{"compound": "3R-MoS2", "space_group": "R3m", "system": "La on Mo's site", "method": "r2SCAN+rVV10 with HSE06 band edges", "remark": "a further charge may be stable; this method missed its lab check", "highest stable charge [e]": 0.00}
{"compound": "Cl/Si(100)-(2×1) with Cl-Si-Si-Cl dimers", "system": "etch step (*Si)2(*SiCl)SnCl + HCl(g) → (*Si)2SnCl2 + *SiHCl (HCl breaking the Sn-Si dimer bond; Sn in place of the reacting Si atom), 1.18 nm² supercell", "method": "transition-state theory on r2SCAN+rVV10", "remark": "this method missed its lab check on barriers", "log10 of the rate of crossing the barrier in s⁻¹ (from the gas at 1 Torr, per free site, 25 °C)": -20.2, "log10 of the rate of crossing the barrier in s⁻¹ (from the gas at 1 Torr, per free site, 250 °C)": -10.4, "log10 of the rate of crossing the barrier in s⁻¹ (from the gas at 1 Torr, per free site, 600 °C)": -5.0, "log10 of the rate constant of crossing the barrier in s⁻¹ (from the adsorbed state, 25 °C)": -13.9, "log10 of the rate constant of crossing the barrier in s⁻¹ (from the adsorbed state, 250 °C)": -3.0}
{"compound": "vacancy-compensated Al-doped Pca2₁ HfO2, Al on 6.25% of cation sites and vacancies on 1.56% of O sites", "system": "(001) film, -3% biaxial strain, Hf30Al2O63 SQS cell, homogeneous polarization switching with polar and spacer layers interchanged", "method": "r2SCAN+rVV10", "volume per cation site (at the transition state) [Å³]": 31.48, "calculated band gap (at the transition state) [eV]": 4.39}
{"compound": "dissociative electron capture by gaseous C2H5F to give CH2FCH2 + H⁻", "system": "parent molecule: fluoroethane", "method": "CCSD(T)//ωB97X-D3(BJ)", "remark": "not checked against measurements", "thermochemical threshold energy at 0 K [eV]": 3.64}